{"formula": "a-InGaZnO₄ obtained at a quenching rate of 270 K ps⁻¹", "case": "O atom (bonded to 2 In, 1 Ga and 1 Zn; 2.57 Å from the defect) at an O vacancy (charge +2; the missing O was bonded to 2 In and 1 Zn; nearest metals Zn at 2.0 Å, In at 2.0 Å, In at 2.6 Å, Ga at 3.1 Å and Ga at 3.2 Å)", "xc": "DFT-r2SCAN", "remark": "such values missed their lab check; a learned potential made the glass", "NQCC C_Q for ¹⁷O [MHz]": 3.53, "η_Q": 0.23}
{"formula": "monoclinic HfO₂", "sg": "P2₁/c", "case": "Hg substituting for Hf (Hg_Hf), M_tot = 1 μ_B at q = -3, M_tot = 0 μ_B at q = -4, metastable state at q = -3", "xc": "DD-r²SCAN", "remark": "one charge is never the lowest (negative U); it has rearranged away from the named sites; such values missed their lab check", "reorganisation energy λ for q = -3, starting at the q = -4 equilibrium geometry [eV]": 1.39, "mean number of phonons emitted (Huang–Rhys factor) on relaxing in charge state -3 from the charge -4 geometry": 83, "accepting-mode phonon energy ħΩ for charge state -3, along the -3/-4 configuration coordinate [meV]": 14, "reorganisation energy λ for q = -4, starting at the q = -3 equilibrium geometry [eV]": 1.64, "mean number of phonons emitted (Huang–Rhys factor) on relaxing in charge state -4 from the charge -3 geometry": 78, "accepting-mode phonon energy ħΩ for charge state -4, along the -3/-4 configuration coordinate [meV]": 18}
{"formula": "Ti at the coincidence-site interface joining Cu(001) to TiN(001)", "case": "on the most open Cu position, 1 solute per 0.83 nm², 13:9 surface-cell ratio, 33.7° in-plane rotation, TiN under 1.5% and 1.5% strain", "xc": "DFT-r2SCAN", "remark": "not checked against measurements; an idealized interface, with no sites tried inside the TiN", "E_seg vs. substitutional solute in bulk Cu (E_seg < 0: segregation favored) [eV]": -0.81}
{"formula": "product-side complex on the gas-phase ligand-exchange pathway from In(CH₃)₃ + BCl₃ to In(CH₃)₂Cl + BCl₂CH₃", "case": "spin multiplicity 1", "xc": "ωB97X-D3(BJ)", "r(B–C) for the bond made in the reaction [Å]": 1.58, "Mayer bond order (MBO) of the B–C bond created during the reaction": 1.26}
{"formula": "Si", "case": "W interstitial defect (Wᵢ), net spin moment: 1 μB for charge +1, 0 μB for charge 0", "xc": "HISS + one-dimensional multiphonon theory with HSE06 coupling", "remark": "from an extrapolated curve; other routes probably dominate; such values missed their lab check badly, and real capture can be far faster", "σ_p (direct multiphonon, 300 K, q = 0) [cm²]": 6.2e-21}
{"formula": "the aqueous cleavage of the Si-O bond of Si(OSiH3)2(OH)-OH (a cluster model of SiO2) by HF", "case": "3 further explicit waters, etchant at 1 mol/L, an alternative to the lowest path found, associative path", "xc": "r²SCAN-D4/SMD//B3LYP-D4", "remark": "this method missed its lab check", "overall free-energy barrier ΔG‡ (25 °C, largest climb from the reactants or any earlier minimum) [kJ/mol]": 56.4}
{"formula": "step H₂(ad) + F(ad) → HF(ad) + H(ad) on the Si termination of PtSi(011) (axis convention b < a < c)", "xc": "harmonic transition-state theory on optB88-vdW//rev-vdW-DF2", "remark": "the same calculation in rev-vdW-DF2 missed its lab check on barriers", "log10 of the site-normalized forward rate constant in s⁻¹ at unit coverages, 200 °C": -8.5, "log10 of the site-normalized forward rate constant in s⁻¹ at unit coverages, 300 °C": -5.4, "log10 of the site-normalized forward rate constant in s⁻¹ at unit coverages, 400 °C": -3.2, "log10(k_rev/s⁻¹) at 300 °C, per site at unit coverages": 5.8}
{"formula": "dehydrated amorphous SiO₂ with strained, exposed Si sites and 1.4 free OH/nm²", "case": "surface Si atom (bonded to 4 O, and to O of the adsorbate; 1.1 Å below the adsorbate-free surface's top heavy atom; one of 2 alike) beside intact adsorbed Hf(OMe)4, coverage = 0.69/nm2", "xc": "r²SCAN on r²SCAN+rVV10 geometries", "remark": "one small patch, and a learned potential made the glass; the surface is metastable, as it has a lower form; at best metastable, as a reacted form is lower", "atoms-in-molecules (AIM) charge on Si in the ground state [e]": 3.23, "q_Bader(Si) with the core hole (hole charge included) [e]": 3.37, "max–min spread in initial-state Si 2p3/2 chemical shifts among like atoms [eV]": 0.34}
{"formula": "Rh(111) under a methylated silica monolayer that faces it with 4 metal-bound oxygens per Si8O12 cell", "case": "representing a low-k dielectric", "xc": "RPBE+D4", "remark": "not checked against measurements; an idealized interface", "energy gained as the hydroxylated monolayer bonds to the metal and releases H2 (positive if favorable) [J/m²]": 0.442}
{"formula": "unsupported (100) nanosheet comprising 6 cationic layers of orthorhombic Pca21-Hf₀.₅Zr₀.₅O₂", "case": "polar axis c, Hf and Zr in alternate planes, 1×2 cell, bare, doped with 2 La for Hf and 1 O vacancy per 51 Å² cell, dopants in the outermost cation layer at the face with the lower vacuum level before doping", "xc": "r²SCAN on r²SCAN+rVV10 geometries", "remark": "the same calculation in r2SCAN+rVV10 missed its lab check; the doped film is only metastable; the doped film is only metastable with the dopants in the middle", "segregation energy relative to the film center (negative if favorable) [eV per La]": -1.297}
{"formula": "Ge-doped monoclinic ZrO₂ (P21/c) with 12.5% of the cations substituted and the dopants clustered on neighboring sites", "case": "Zr₂₈Ge₄O₆₄ cell at its equilibrium lattice parameters", "xc": "HSE06 on r²SCAN+rVV10 geometries", "remark": "not checked against measurements; the monoclinic phase is strongly distorted", "energy of the highest filled state with respect to the polar Pca2_1 phase's, with the anions as the alignment reference [eV]": 0.06, "lowest unoccupied level relative to that of the polar Pca21 phase, aligned at the anions [eV]": -0.08}
{"formula": "the gas-phase dissociation BMe2I → BMeI + CH3", "xc": "ωB97M-V//ωB97X-D3(BJ)", "remark": "not checked against measurements", "bond strength (BDE, 0 K) [eV]": 4.53}
{"formula": "α-Al₂O₃", "case": "Cl–C defect pair (Cl_O–C_O), charge +1, atom: Al with 3 O at 1.74 to 1.80 Å, 1 C at 2.03 Å and 1 Cl at 2.16 Å, 2.0 Å from the defect", "xc": "PBEsol ΔSCF on r²SCAN geometries", "remark": "such values missed their lab check, which had only other elements", "ΔBE(Al 2p) vs. defect-free bulk [eV]": 0.01}
{"formula": "gaseous SiEt4", "case": "name: tetraethylsilane", "xc": "binary-encounter-Bethe (BEB) theory on Hartree-Fock orbitals with an ωB97M-V threshold", "remark": "not checked against measurements", "maximum total ionisation cross section by electron impact [Å²]": 25.9, "position of the maximum in the electron ionisation cross-section [eV]": 72}
{"formula": "reaction Ru(Me-amd)* + O* → Ru* + CH3NC(CH3)(O)NCH3* on Ru(10-11)", "case": "Me-amd: N,N'-dimethylacetamidinate", "xc": "harmonic transition-state theory on r²SCAN+rVV10//rev-vdW-DF2", "remark": "the same calculation in rev-vdW-DF2 missed its lab check on barriers", "log10 of the site-normalized forward rate constant in s⁻¹ at unit coverages, 200 °C": -12.0, "log10 of the site-normalized forward rate constant in s⁻¹ at unit coverages, 300 °C": -7.6, "log10 of the site-normalized forward rate constant in s⁻¹ at unit coverages, 400 °C": -4.5, "log10(k_rev/s⁻¹) at 300 °C, per site at unit coverages": 1.3}
{"formula": "Pca2_1 ZrO₂:(Y,Ce) with 6.25% Y and 3.12% Ce on the cation sublattice and 1.56% charge-compensating V_O on the O sublattice", "case": "σ = 0, single SQS configuration, Zr₂₉Y₂CeO₆₃", "xc": "r²SCAN+rVV10", "cell length a [Å]": 5.285, "b-axis lattice constant [Å]": 5.089, "lattice constant c [Å]": 5.122}
{"formula": "AlN (aluminum nitride)", "case": "vacancy–Y defect pair (v_Al–Y_Al), M_tot = 2 μ_B at q = +1, M_tot = 3 μ_B at q = 0, metastable state at q = 0", "xc": "DFT-r2SCAN", "remark": "the same atoms are lower as another defect; a lower electronic state was found; such energies were too low in their lab check", "vertical photoluminescence energy for electron capture at charge +1 [eV]": 1.06, "vertical defect-to-conduction-band transition energy, initial charge 0 [eV]": 3.39, "vertical emission energy for radiative hole capture at charge state 0 [eV]": 1.51, "E_abs for hole photoemission to the valence band from q = +1 (vertical) [eV]": 3.84}
{"formula": "one Cs atom on free-standing monolayer 1H-TaS2 with one S vacancy in the upper face", "case": "where it lands from above, in a periodic sheet of 47 atoms", "xc": "rev-vdW-DF2", "work function Φ from the vacuum level on the atom's side [eV]": 4.58}
{"formula": "Co/Cu(111) (single adatom, 1.5% biaxial compression)", "xc": "RPBE", "remark": "the same calculation in r2SCAN+rVV10 missed its lab check on metal adatoms", "adsorption energy referenced to the isolated gas-phase atom (negative if bound) [eV]": -2.351}
{"formula": "reaction of the HF₂⁻ anion with Si(OH)₃–OSiH₃ (model compound for SiO₂) that cleaves the Si–O linkage in water", "case": "3 extra explicit H2O, [etchant] = 1 M, associative pathway", "xc": "DLPNO-CCSD(T)/CBS//B3LYP-D4 plus ωB97M-V/SMD solvation", "remark": "this method missed its lab check", "overall free-energy barrier ΔG‡ (25 °C, largest climb from the reactants or any earlier minimum) [kJ/mol]": 54.0, "base-10 logarithm of the per-bond Eyring rate in s⁻¹ at 25 °C and an etchant concentration of 1 mol L⁻¹": 3.3}
{"formula": "reaction Cu(hfac)(vtms)* → Cu(hfac)* + vtms* on Al-terminated θ-CuAl2(001) precovered with 15.9 Al per nm²", "case": "1.83 nm² cell, hfac: hexafluoroacetylacetonate, vtms: vinyltrimethylsilane, SiC5H12", "xc": "harmonic transition-state theory on RPBE//rev-vdW-DF2", "remark": "the surface itself rearranges; only an estimate, as no saddle converged; may be too fast, as any rise to the separated fragments isn't counted; further bonds break past the saddle", "log10 of the reaction probability per gas-surface collision at 300 °C": -3.0}
{"formula": "wurtzite GaN", "sg": "P63mc", "case": "interstitial Rh, net spin 0 μB at charge +3 and 1 μB at charge +2", "xc": "HISS", "mass-weighted structural difference ΔQ = (Σ m_i ΔR_i²)^½ between charge states +3 and +2 [amu^½ Å]": 2.10, "maximum displacement of any atom between the q = +3 and q = +2 geometries [Å]": 0.18}
{"formula": "Os", "sg": "P6₃/mmc", "xc": "PBEsol on rescaled r²SCAN geometries", "remark": "not checked against measurements", "area-normalised bulk conductance in the ballistic limit ([0001] direction, 300 K) [×10¹⁵ S/m²]": 1.45}
{"formula": "ZnMe2 adsorbed on hydroxylated anatase TiO2(001), with 4.7 terminal OH per nm²", "case": "adsorbed without dissociation, 0.78/nm²", "xc": "HSE06-D3//r²SCAN+rVV10", "remark": "not checked against measurements; the real surface's reconstruction is left out", "adsorption energy (negative if bound) [eV]": -0.63}